Task: estimate the r²SCAN result for PrNdF6 in C2 (remark: 4f moments left out).
Answer: magnetic moment per atom 0.00 Bohr magnetons per atom

Q: What does r²SCAN give for LiTmZrSe4 in P4122 (remark: 4f moments left out)?
A: The magnetic moment per atom is 0.00 Bohr magnetons per atom.

Task: estimate the r²SCAN result for rhombohedral potassium fluoroboratoberyllate in No. 155.
Answer: magnetic moment per atom 0.00 Bohr magnetons per atom

Q: What does r²SCAN give for tetragonal CdBeTe₂ in No. 115?
A: The magnetic moment per atom is 0.00 Bohr magnetons per atom.

Task: estimate the r2SCANh result for monoclinic LiBa₃LuSi₂N₆ in No. 9.
Answer: magnetic moment per atom 0.00 Bohr magnetons per atom

Task: estimate the r²SCAN result for Sr8O7(O2) in P4/mmm.
Answer: magnetic moment per atom 0.00 Bohr magnetons per atom

Q: What does r2SCAN+rVV10 give for hexagonal Rb₃MgScHfO₆ in No. 188?
A: The magnetic moment per atom is 0.00 Bohr magnetons per atom.

Q: What does r²SCAN give for cubic Sc₆Hf₂N₇ in No. 225?
A: The magnetic moment per atom is 0.00 Bohr magnetons per atom.

Task: estimate the HSEsol result for stannite-type Cu₂HgSiTe₄.
Answer: magnetic moment per atom 0.00 Bohr magnetons per atom

Q: What does r²SCAN give for cubic Ti₈ON₇ in No. 225?
A: The magnetic moment per atom is 0.00 Bohr magnetons per atom.

Q: What does HSE give for rhombohedral thulium(III) carbodiimide (remark: 4f moments left out)?
A: The magnetic moment per atom is 0.00 Bohr magnetons per atom.

Task: estimate the GGA-PBEsol result for tetragonal BaLaScRuSiO₃ in No. 129.
Answer: magnetic moment per atom 0.00 Bohr magnetons per atom

Task: estimate the HSE result for orthorhombic Be₂Si₃CN₄ in No. 36.
Answer: magnetic moment per atom 0.00 Bohr magnetons per atom

Q: What does r²SCAN give for monoclinic ScHf₂Ti₆N₁₁ in No. 12?
A: The magnetic moment per atom is 0.00 Bohr magnetons per atom.

Task: estimate the r²SCAN result for tetragonal OsIrAl₃ in No. 107 (remark: the magnetic order is undecided).
Answer: magnetic moment per atom 0.01 Bohr magnetons per atom

Task: estimate the r²SCAN result for cubic CoNi₇ in No. 225.
Answer: magnetic moment per atom 0.86 Bohr magnetons per atom